crystal, space group, case, theory, remark, E_surf [J m-2], experiment
trigonal GaAlPAs(11-20) slab, P3m1, 3.9 Å thick film, HSE, -, 0.62, -
tetragonal Ti3WCo2(110) slab, P4/mmm, 8.6 Å thick film, EAM (force field), -, 1.79, -
tetragonal YGe(001) slab, I41/amd, 5.3 Å thick film, PET-MAD-S 1.6 (machine-learned potential), -, 1.04, -
HfTiS4, P21, "(100) surface, 17.4 Å film", SCAN+rVV10, doubtful: it includes the strain energy of another functional's geometry, 0.69, -
monoclinic CsBC2F8(010) slab, P21/m, 3.8 Å thick film, HSE, -, 0.08, -
trigonal La3P2S(11-20) slab, P-3m1, 8.4 Å thick film, TM, doubtful: it includes the strain energy of another functional's geometry, 1.33, -
tetragonal PtAg3(100) slab, I4/mmm, 8.1 Å thick film, HSE12s+SOC, doubtful: it includes the strain energy of another functional's geometry, 1.03, -
tetragonal BaFeRhAs2(100) slab, I-4m2, 4.0 Å thick film, HSE, doubtful: it includes the strain energy of another functional's geometry, 0.43, -
rhombohedral TiMoC(11-20) slab, R3m, 4.5 Å thick film, LDA, doubtful: it includes the strain energy of another functional's geometry, 3.42, -
stishovite (SiO2), P42/mnm, "(100) surface, 8.4 Å film", HSEsol, doubtful: it includes the strain energy of another functional's geometry, 1.47, SiO2 (phase not stated): mean surface energy = 0.287 J/m²
hexagonal Zr3PtPd2Al3(10-10) slab, P-62m, 17.9 Å thick film, HSE, doubtful: it includes the strain energy of another functional's geometry, 1.99, -
tetragonal Zr2AgAl(100) slab, I4/mmm, 8.6 Å thick film, mBEEF, doubtful: it includes the strain energy of another functional's geometry, 1.55, -